Simulation summary

r2SCAN+D3(BJ) gives ordered Si0.5Ge0.5O2 in Cc (+1.6% biaxial strain in the (001) plane, other dimensions held) a calculated min. direct gap of 5.355 eV. DD-PBE0 gives ordered Sc0.5Al0.5N in P4/mmm (at 8 GPa) a calculated min. direct gap of 1.283 eV. HSE06 predicts that HfGeO4 in I41/a (-1.2% biaxial strain in the (001) plane) has a calculated min. direct gap of 6.516 eV. rSCAN gives Ca2GeSe3 in P-3m1 (on the lattice of Ca2SnSe3) a calculated min. direct gap of 1.863 eV. HSEsol predicts that K2ScSbTe3S in Pm (-2.4% uniaxial strain along [001]) has a calculated min. direct gap of 1.987 eV. evGW0@r2SCAN predicts that Ga2BP3 in P3m1 has a calculated min. direct gap of 1.847 eV. SCAN gives the potassium calcium antimonide KCaSb in P63/mmc a calculated min. direct gap of 1.165 eV. HSE06 predicts that ordered Cd0.5Mg0.5S0.5Se0.5 in R3m (+0.75% biaxial strain in the (0001) plane) has a calculated min. direct gap of 2.188 eV.